Q: What does r²SCAN give for an O atom (bonded to 2 Ga and 1 Zn; to 3 Ga and 1 Zn without the defect; 3.09 Å from the defect) at an O vacancy holding two H (charge +2; as one H on metal and a hydroxyl; the missing O was bonded to 2 In and 1 Ga; nearest metals Ga at 1.9 Å, In at 2.0 Å, In at 2.3 Å, Ga at 3.3 Å and Zn at 3.6 Å) in melt-quenched amorphous InGaZnO4 (quench rate 3 K/ps) (remark: such values missed their lab check; a learned potential made the glass)?
A: The quadrupole coupling C_Q of ¹⁷O is 3.69 MHz and the field-gradient asymmetry η is 0.85.

Task: estimate the LAK on r²SCAN geometries result for an O atom (neighbours In at 2.09 Å (which has 5 O), In at 2.19 Å (6 O), In at 2.28 Å (6 O), In at 2.34 Å (5 O); 2.37 Å from the defect) at an O vacancy (charge +2; the missing O was bonded to 3 In and 1 Zn; nearest metals Zn at 2.1 Å, In at 2.2 Å, In at 2.5 Å, In at 2.7 Å and Zn at 3.4 Å) in In-Zn-O in the amorphous phase (In:Zn at. ratio 1:1) (remark: such values missed their lab check; a learned potential made the glass).
Answer: quadrupole coupling C_Q of ¹⁷O -3.11 MHz and field-gradient asymmetry η 0.55

Task: estimate the r²SCAN result for an O atom (bonded to 3 Zn; to 1 In and 3 Zn without the defect; 1.59 Å from the defect) at interstitial H (charge -1; as a hydroxyl; nearest metals In at 2.5 Å, Zn at 2.7 Å, Zn at 2.7 Å, Zn at 2.7 Å and Zn at 2.7 Å) in a-InGaZnO (In:Ga:Zn = 1:1:4) (remark: such values missed their lab check; a learned potential made the glass; metals trap two of the electrons, and in HSE06 such forms are almost never as stable as charge +1; includes a lasting rearrangement of the glass).
Answer: quadrupole coupling C_Q of ¹⁷O 2.84 MHz and field-gradient asymmetry η 0.51

Q: What does HSE06 on r²SCAN geometries give for an O atom (bonded to 3 In; 2.72 Å from the defect) at an O vacancy (charge 0; the missing O was bonded to 2 In and 2 Zn; nearest metals Zn at 1.7 Å, In at 1.8 Å, In at 2.0 Å, Zn at 2.4 Å and Zn at 3.1 Å) in a-InGaZnO (In:Ga:Zn = 5:1:6) (remark: such values missed their lab check; a learned potential made the glass)?
A: The quadrupole coupling C_Q of ¹⁷O is -3.05 MHz.

Q: What does LAK on r²SCAN geometries give for an O atom (bonded to 2 In and 2 Zn; 3.05 Å from the defect) (the higher in coupling of 2 such) at an O vacancy (charge 0; the missing O was bonded to 1 In, 1 Ga and 2 Zn; nearest metals In at 1.5 Å, Zn at 2.2 Å, Zn at 2.3 Å, Ga at 2.7 Å and Zn at 3.5 Å) in a-InGaZnO (In:Ga:Zn = 1:1:2) (remark: such values missed their lab check; a learned potential made the glass)?
A: The quadrupole coupling C_Q of ¹⁷O is 1.93 MHz.

Task: estimate the LAK on r²SCAN geometries result for an O atom (bonded to 2 In and 2 Ga; 3.38 Å from the defect) at an O vacancy (charge 0; the missing O was bonded to 1 In, 1 Ga and 2 Zn; nearest metals In at 1.4 Å, Zn at 1.8 Å, Zn at 2.6 Å, Ga at 3.0 Å and Ga at 3.6 Å) in amorphous In-Ga-Zn oxide (In:Ga:Zn = 3:1:2) (remark: such values missed their lab check; a learned potential made the glass).
Answer: quadrupole coupling C_Q of ¹⁷O -3.76 MHz

Q: What does LAK on r²SCAN geometries give for an O atom (bonded to 2 In and 2 Zn at 1.93 to 2.28 Å) in a-InGaZnO (In:Ga:Zn = 1:3:2) (quenched structure 1, no defects) (remark: such values missed their lab check; a learned potential made the glass)?
A: The quadrupole coupling C_Q of ¹⁷O is 2.59 MHz.

Q: What does LAK on r²SCAN geometries give for an O atom (bonded to 4 In at 2.10 to 2.31 Å) in a-InGaZnO (In:Ga:Zn = 4:1:1) (quenched structure 2, no defects) (remark: such values missed their lab check; a learned potential made the glass; the sign means little, as η is near 1)?
A: The quadrupole coupling C_Q of ¹⁷O is -2.27 MHz.

Task: estimate the LAK on r²SCAN geometries result for an O atom (bonded to 4 Zn; 3.41 Å from the defect) at interstitial H (charge +1; as a hydroxyl; nearest metals Zn at 2.4 Å, Zn at 2.6 Å, Zn at 2.6 Å, In at 2.7 Å and In at 2.8 Å) in In-Zn-O in the amorphous phase (In:Zn at. ratio 1:2) (remark: such values missed their lab check; a learned potential made the glass).
Answer: quadrupole coupling C_Q of ¹⁷O 2.95 MHz

Q: What does r²SCAN give for an O atom (bonded to 3 In and 1 Ga; 2.72 Å from the defect) at interstitial H (charge -1; as H on metal; nearest metals In at 1.9 Å, In at 2.0 Å, In at 2.4 Å, Ga at 2.7 Å and Ga at 3.2 Å) in In-Ga-O in the amorphous phase (In:Ga at. ratio 2:1) (remark: such values missed their lab check; a learned potential made the glass; usually not the lowest form at this charge)?
A: The quadrupole coupling C_Q of ¹⁷O is -3.49 MHz and the field-gradient asymmetry η is 0.59.

Q: What does HSE06 on r²SCAN geometries give for an O atom (bonded to 4 Zn; 2.76 Å from the defect) at interstitial H (charge -1; as H on metal; nearest metals Zn at 1.7 Å, Zn at 1.8 Å, Ga at 2.5 Å, Zn at 3.1 Å and Ga at 3.3 Å) in Ga-Zn-O in the amorphous phase (Ga:Zn at. ratio 1:1) (remark: such values missed their lab check; a learned potential made the glass; usually not the lowest form at this charge)?
A: The quadrupole coupling C_Q of ¹⁷O is 1.11 MHz.

Q: What does HSE06 on r²SCAN geometries give for an O atom (bonded to 1 In and 3 Zn; 2.01 Å from the defect) at an O vacancy holding two H (charge +2; as one H on metal and a hydroxyl; the missing O was bonded to 1 In and 3 Zn; nearest metals Zn at 1.9 Å, Zn at 2.2 Å, In at 2.3 Å, Zn at 2.8 Å and Zn at 3.1 Å) in In-Zn-O in the amorphous phase (In:Zn at. ratio 1:5) (remark: such values missed their lab check; a learned potential made the glass)?
A: The quadrupole coupling C_Q of ¹⁷O is -2.60 MHz.

Task: estimate the HSE06 on r²SCAN geometries result for an O atom (neighbours Ga at 1.82 Å (which has 4 O), Ga at 1.92 Å (5 O), Ga at 1.98 Å (4 O); 2.71 Å from the defect) at an O vacancy holding one H (charge +1; as H on metal; the missing O was bonded to 3 Ga; nearest metals Ga at 1.8 Å, Ga at 2.0 Å, Ga at 2.9 Å, Ga at 3.0 Å and Ga at 3.4 Å) in Ga2O3 in the amorphous state (remark: such values missed their lab check; a learned potential made the glass).
Answer: quadrupole coupling C_Q of ¹⁷O 5.81 MHz and field-gradient asymmetry η 0.77

Q: What does HSE06 on r²SCAN geometries give for an O atom (bonded to 3 In and 1 Zn; 3.95 Å from the defect) at an O vacancy holding two H (charge +2; as one H on metal and a hydroxyl; the missing O was bonded to 2 In, 1 Ga and 1 Zn; nearest metals Ga at 1.9 Å, Zn at 2.4 Å, In at 2.7 Å, In at 3.0 Å and In at 3.7 Å) in a-InGaZnO (In:Ga:Zn = 3:2:1) (remark: such values missed their lab check; a learned potential made the glass)?
A: The quadrupole coupling C_Q of ¹⁷O is 1.72 MHz.

Task: estimate the LAK on r²SCAN geometries result for an O atom (bonded to 2 Ga and 1 Zn at 1.84 to 1.91 Å) in amorphous In-Ga-Zn oxide (In:Ga:Zn = 1:4:1) (defect-free, quenched sample 1) (remark: such values missed their lab check; a learned potential made the glass).
Answer: quadrupole coupling C_Q of ¹⁷O 4.83 MHz

Q: What does LAK on r²SCAN geometries give for an O atom (bonded to 2 In and 2 Zn; 3.42 Å from the defect) at an O vacancy (charge +2; the missing O was bonded to 1 In and 3 Zn; nearest metals In at 2.1 Å, Zn at 2.3 Å, Zn at 2.7 Å, Zn at 3.1 Å and Zn at 3.2 Å) in In-Zn-O in the amorphous phase (In:Zn at. ratio 1:3) (remark: such values missed their lab check; a learned potential made the glass)?
A: The quadrupole coupling C_Q of ¹⁷O is -1.54 MHz.

Task: estimate the r²SCAN result for an O atom (bonded to 1 In and 2 Ga at 1.85 to 2.14 Å) in In-Ga-O in the amorphous phase (In:Ga at. ratio 1:1) (quenched structure 4, no defects) (remark: such values missed their lab check; a learned potential made the glass).
Answer: quadrupole coupling C_Q of ¹⁷O 6.22 MHz and field-gradient asymmetry η 0.12

Task: estimate the HSE06 on r²SCAN geometries result for an O atom (bonded to 2 In and 1 Ga; 3.30 Å from the defect) at an O vacancy (charge 0; the missing O was bonded to 3 In and 1 Zn; nearest metals In at 1.8 Å, In at 2.0 Å, Zn at 2.1 Å, In at 2.6 Å and Ga at 3.3 Å) in a-InGaZnO (In:Ga:Zn = 2:1:1) (remark: such values missed their lab check; a learned potential made the glass).
Answer: quadrupole coupling C_Q of ¹⁷O 5.51 MHz

Task: estimate the r²SCAN result for an O atom (bonded to 1 In, 1 Ga and 2 Zn; to 1 In, 1 Ga and 1 Zn without the defect; 3.69 Å from the defect) at interstitial H (charge -1; as a hydroxyl; nearest metals Ga at 2.3 Å, In at 2.4 Å, In at 2.6 Å, Zn at 2.7 Å and In at 2.9 Å) in a-InGaZnO (In:Ga:Zn = 2:1:2) (remark: such values missed their lab check; a learned potential made the glass; metals trap two of the electrons, and in HSE06 such forms are almost never as stable as charge +1).
Answer: quadrupole coupling C_Q of ¹⁷O 2.44 MHz and field-gradient asymmetry η 0.34

Task: estimate the LAK on r²SCAN geometries result for an O atom (bonded to 3 In and 1 Zn at 2.04 to 2.13 Å) in In-Zn-O in the amorphous phase (In:Zn at. ratio 5:1) (quenched structure 1, no defects) (remark: such values missed their lab check; a learned potential made the glass).
Answer: quadrupole coupling C_Q of ¹⁷O -2.82 MHz

Task: estimate the r²SCAN result for an O atom (bonded to 1 In, 1 Ga and 2 Zn; to 1 In, 1 Ga and 1 Zn without the defect; 3.45 Å from the defect) at interstitial H (charge +1; as a hydroxyl; nearest metals Zn at 2.5 Å, Zn at 2.5 Å, Zn at 2.5 Å, In at 2.6 Å and Zn at 3.1 Å) in a-InGaZnO (In:Ga:Zn = 1:3:6) (remark: such values missed their lab check; a learned potential made the glass).
Answer: quadrupole coupling C_Q of ¹⁷O 3.86 MHz and field-gradient asymmetry η 0.76

Task: estimate the r²SCAN result for an O atom (bonded to 2 In, 1 Ga and 1 Zn; 3.63 Å from the defect) at interstitial H (charge +1; as a hydroxyl; nearest metals Ga at 2.4 Å, In at 2.7 Å, Ga at 2.8 Å, In at 2.8 Å and In at 2.8 Å) in a-InGaZnO (In:Ga:Zn = 4:2:3) (remark: such values missed their lab check; a learned potential made the glass).
Answer: quadrupole coupling C_Q of ¹⁷O 3.68 MHz and field-gradient asymmetry η 0.66

Q: What does HSE06 on r²SCAN geometries give for an O atom (bonded to 3 Ga; 3.80 Å from the defect) at interstitial H (charge -1; as H on metal; nearest metals Ga at 1.7 Å, Ga at 2.0 Å, Ga at 2.2 Å, Ga at 2.7 Å and Ga at 2.9 Å) in amorphous Ga-Zn oxide (Ga:Zn = 5:1) (remark: such values missed their lab check; a learned potential made the glass; usually not the lowest form at this charge)?
A: The quadrupole coupling C_Q of ¹⁷O is 5.88 MHz.

Task: estimate the r²SCAN with semicore states result for an O atom (bonded to 4 In at 2.09 to 2.46 Å) in a-InGaZnO (In:Ga:Zn = 10:1:1) (quenched structure 1, no defects) (remark: such values missed their lab check; a learned potential made the glass; the sign means little, as η is near 1).
Answer: quadrupole coupling C_Q of ¹⁷O 2.23 MHz